## vapor-phase ligand metathesis of Ti(C2H5)2F2 with Zn(C2H5)2 giving Ti(C2H5)3F and Zn(C2H5)F
ωB97X-D3(BJ) results
Ti-C distance (new bond, first product): 2.06 Å
Mayer bond order of the new Ti-C bond in the first product: 1.04
Hirshfeld stockholder charge on the first product's titanium atom: 0.56 e
new Zn–F bond length in the second product: 1.76 Å
Zn-F Mayer BO (bond formed, product 2): 0.79
net charge on Zn in the second product from Hirshfeld population analysis: 0.56 e

## transition state of the gas-phase protolysis TiH(CH3)Cp2 + H2 → TiH2Cp2 + CH4, singlet path
ωB97X-D3(BJ) results
breaking Ti–C bond length: 2.38 Å
MBO of the breaking Ti–C bond: 0.74
H–H distance of the bond being broken: 0.98 Å
Mayer bond-order index for the dissociating H-H bond: 0.42
length of the developing titanium–hydrogen bond: 1.76 Å
MBO of the forming Ti–H bond: 0.45

## the product complex of the gas-phase ligand exchange Ru(C2H5)Cp(CO)2 + TiCl4 → RuCpCl(CO)2 + Ti(C2H5)Cl3, singlet
ωB97X-D3(BJ) results
separation of the titanium and carbon atoms between which the reaction forms a bond: 2.05 Å
Mayer bond order (MBO) of the Ti–C bond created during the reaction: 1.15